Cu2InAlS4 [I-4] was studied in DD-r2SCANH with spin-orbit coupling, where its excess of the least direct gap over the band gap by DD-r2SCANH equals 0.00 eV. Li2MoO4 (010) [Pnma] was studied in r2SCAN+U+rVV10 (remark: perhaps lowered by a distortion), where its surface energy equals 0.40 J/m2. Within HSEsol, CsGeOF [Pna21] is found to have a computed band gap of 3.96 eV. Within DFT (r2SCAN), TaCoSi [Pnma] is found to have a net moment of 0.00 μB/atom.